Calculations on InAl3P3As in No. 6 with GW (G₀W₀@HSE06) yield a calculated band gap of 2.61 eV.
Calculations on a W substitutional on Cd in sphalerite-type CdTe (1 in 16) with CAM-B3LYP yield a calculated gap between filled and empty levels of 2.252 eV.
With MS1, we obtain for Nb2Ru(10-10) in No. 164 (7.8 Å film) a density of states within about 0.2 eV of the Fermi level of 0.988 states/eV per atom.
Calculations on a neutral vanadium vacancy defect (next to 3 S and 3 Se) in WVS3Se in No. 156 (36-atom cell) with HSE06+D3(BJ) (remark: doubtful: the cells may differ in a second way, such as a distortion that only some of them made, so their differences needn't come from the stated change) yield a density of states within about 0.4 eV of the Fermi level of 0.137 states/eV per atom, a spin polarisation near the Fermi level of 36.37 % and a net spin moment of the cell of 3.923 μB.
Calculations on a Ta substitutional on Ti in D022 TiAl3 in No. 139 (1 in 9) with r2SCAN meta-GGA yield a density of states within about 0.4 eV of the Fermi level of 0.387 states/eV per atom.
With GGA-PBEsol, we obtain for Nb5Mo in P4/mmm a density of states within about 0.4 eV of the Fermi level of 1.171 states/eV per atom.
With GGA-PBEsol, we obtain for a (10-10) film of Ti6Bi2P (about 12 Å thick (on the ordered crystal's own axes), with Ta for the outermost Ti) a mean distance to the nearest neighbour of 2.569 Å, a height between the outermost atoms of 10.94 Å and a distance from a replaced site to the nearest atom of the rest of the film of 2.488 Å.
Calculations on ScZr12Al3 in No. 123 with mBEEF yield a density of states within about 0.4 eV of the Fermi level of 1.013 states/eV per atom.